Computed values

Calculations on tetragonal AlHf2NbO8 in I-4, No. 82 with r2SCAN yield a formation energy from the elements of -3.41 eV atom⁻¹.